| crystal | space group | method | bulk modulus B$_{0}$ [GPa] |
|---|---|---|---|
| PtIn | P63/mmc | r²SCAN | 130 |
| Ca$_{8}$Y intermetallic | I4/mmm | r²SCAN+rVV10 | 20 |
| Y$_{7}$BiMn$_{8}$Te$_{8}$O$_{48}$ | P-1 | r²SCAN+U | 149 |
| Os2TaAl | Fm-3m | r²SCAN | 291 |
| yttrium silver chloride YAg$_{3}$Cl$_{6}$ | C2/m | r²SCAN | 23 |
| Cu3RuO6 | R-3 | r²SCAN | 173 |
| Cs$_{2}$Ba$_{2}$(CO$_{3}$)$_{3}$ | I2$_{1}$3 | r²SCAN+rVV10 | 45 |
| dysprosium iridium silicide DyIrSi | Pnma | r²SCAN | 155 |
| orthorhombic yttrium tungstate | - | r²SCAN | 34 |
| sodium magnesium bromide Na$_{2}$Mg$_{3}$Br$_{8}$ | R-3m | r²SCAN | 23 |
| Ti$_{5}$ZnGa$_{3}$ intermetallic | P6$_{3}$/mcm | r²SCAN | 124 |
| uranium zirconium carbide UZrC$_{2}$ | R-3m | PBEsol | 215 |